DFT results

vacuum-separated HfO₂ (101) slab containing 8 cation planes and constructed from the non-centrosymmetric orthorhombic structure (space group Pca2_1), spontaneous polarization along c, positive termination takes up 1 OH⁻ and negative termination 1 H⁺, both per 36 Å²; one-shot HSE06 on r2SCAN+rVV10 orbitals and geometries (remark: not checked against measurements; sensitive to the arrangement of H; the k-mesh can miss a band edge); ionization energy at the positive polar face: 7.02 eV; IP (P⁻ surface): 6.82 eV; depth of the conduction band minimum below the vacuum level of the positive polar face: 1.58 eV; EA (negative polar face): 1.38 eV; calculated band gap (counting any surface states): 5.44 eV
free-standing (100) slab of monoclinic (P21/c) ZrO₂ with 6 cation layers, 3 H₂O adsorbed on each surface per 28 Å² cell; r2SCAN+rVV10 (remark: not checked against measurements; some molecules are loosely bound and turn easily; sensitive to the arrangement of H; the k-mesh can miss a band edge); energy from the valence band maximum to the vacuum level (average of both surfaces): 6.55 eV; EA (average of both surfaces): 2.25 eV; calculated band gap (counting any surface states): 4.30 eV